{"formula": "Ba₃Ca₂Si₂N₆", "sg": "C2/c", "xc": "r²SCAN", "mass density [g/cm³]": 4.69, "decomposition energy (negative if stable) [meV atom⁻¹]": -35, "cohesive energy [eV per atom]": 4.95}
{"formula": "Co₂SnGe", "sg": "P2₁/c", "case": "Hᵢ defect", "xc": "r²SCAN", "remark": "in a cell of 16 atoms, may include the filling of a band", "E_bind (single H interstitial) [eV]": -0.14}
{"formula": "Hf4AlPb2N2", "sg": "P63/mmc", "xc": "r²SCAN+rVV10", "V/N [Å³ per atom]": 18.5}
{"formula": "SrLa₃Sb₄", "sg": "Cmmm", "xc": "r²SCAN+rVV10", "formation energy per atom [eV per atom]": -1.36}
{"formula": "K₃Fe₂Co₁₀As₃₆", "sg": "P3̄", "xc": "GGA-PBEsol", "V/N [Å³ per atom]": 16.4}
{"formula": "TlSbTe₂ (thallium antimony telluride)", "sg": "R3̄m", "xc": "r²SCAN+rVV10", "shear modulus of elasticity [GPa]": 22, "elastic modulus [GPa]": 54}
{"formula": "LuAg₄Sc₃S₈(100) surface", "sg": "Pm", "xc": "r²SCAN", "surface energy σ [J/m2]": 0.50}
{"formula": "V₃Pt₄", "sg": "Amm2", "xc": "r²SCAN", "compression modulus [GPa]": 219}
{"formula": "CsReSiN₄", "sg": "P3̄m1", "xc": "r²SCAN+rVV10", "mass density [g/cm³]": 5.58, "decomposition energy (negative if stable) [meV atom⁻¹]": 41, "cohesive energy [eV per atom]": 5.33}
{"formula": "Mg₄Rh₆CuAs₆", "sg": "Im3̄m", "xc": "r²SCAN", "mass density [g/cm³]": 7.57, "decomposition energy (negative if stable) [meV atom⁻¹]": 47, "cohesive energy [eV per atom]": 4.18, "density of states at the Fermi level [per eV per atom]": 0.34}
{"formula": "AlGeTe", "sg": "P3̄m1", "xc": "HSE", "calculated band gap Eg [eV]": 1.18}
{"formula": "antiferrodistortive strontium titanate", "xc": "the study of doping limits (r²SCAN, against HSE06's band edges)", "Fermi-level limit for hole doping, measured upward from the top of the valence band [eV]": 1.07, "n-type dopability limit below the conduction-band minimum (CBM) [eV]": -1.17}
{"formula": "chalcopyrite AgFeSe₂", "xc": "r²SCAN", "calculated band gap Eg [eV]": 0.67, "measured": "band gap = 0.23 eV (chalcopyrite)"}
{"formula": "Cs₂Hf₆P₃Te₆(0001) surface", "sg": "P3̄1m", "xc": "r²SCAN+rVV10", "surface energy σ [J/m2]": 0.31}
{"formula": "DySF (dysprosium fluorosulfide)", "sg": "P4/nmm", "xc": "r²SCAN", "shear modulus of elasticity [GPa]": 64, "elastic modulus [GPa]": 163}
{"formula": "LiH₂AsO₄ (lithium dihydrogen arsenate)", "sg": "C2/c", "xc": "r²SCAN+D4", "compression modulus [GPa]": 70}
{"formula": "Cs₂BiS₂", "sg": "Pc", "xc": "r²SCAN+rVV10", "mass density [g/cm³]": 4.66, "decomposition energy (negative if stable) [meV atom⁻¹]": 76, "cohesive energy [eV per atom]": 3.06}
{"formula": "Sc₂Mo₃O₁₂ (scandium molybdate)", "sg": "Ia3̄d", "xc": "r²SCAN", "total magnetic moment per atom [μB per atom]": 0.00}
{"formula": "Mg₄Te₂SeS", "sg": "I4̄2m", "xc": "r²SCAN+rVV10", "V/N [Å³ per atom]": 28.5}
{"formula": "NaCuS₂(001) surface", "sg": "C2/m", "xc": "r²SCAN", "surface energy σ [J/m2]": 0.36}
{"formula": "half-Heusler zirconium nickel tin", "sg": "F4̄3m", "case": "pair: Sn Zr", "xc": "PET-OMATPES scaled to r²SCAN, in a cluster expansion on structures that the potential relaxed and DFT didn't", "remark": "or higher", "order–disorder transition temperature from an MLIP-based cluster expansion scaled to DFT [K]": 4000, "temperature of complete disorder from a cluster expansion fitted to a machine-learned potential and scaled to DFT [K]": 4000}
{"formula": "NdAgCl₄(110) surface", "sg": "P4/nbm", "xc": "r²SCAN+rVV10", "remark": "perhaps lowered by a distortion", "surface energy σ [J/m2]": 0.45}
{"formula": "Y₂Cd₅O₈", "sg": "Immm", "xc": "r²SCAN", "calculated band gap Eg [eV]": 0.93}
{"formula": "Bi₅Ru₂O₁₂", "sg": "C2/m", "xc": "r²SCAN (on a learned potential's structures, which DFT didn't relax again where its forces were small, with any size correction from that potential's own relaxations)", "remark": "here with no correction for the supercell's size", "V_O hopping barrier E_mig for the easiest percolating pathway [eV]": 0.61}